compound & theory & shortest interatomic distance to Ag at the equilibrium adsorption site (lowest in energy) [angstrom] & adatom height at the lowest-energy site, relative to the outermost atom of the clean surface [angstrom] & atoms-in-molecules (AIM) charge at the lowest-energy site [e] & magnitude of the adatom's Hirshfeld magnetic moment (spin only) at the lowest-energy site [Bohr magnetons] & E(hcp) − E(fcc) [eV] \\
\hline
a single W adatom on Ag(111) under 1.5% of biaxial tension & r2SCAN+rVV10 & 2.75 & 2.09 & 0.24 & 4.36 & 0.016 \\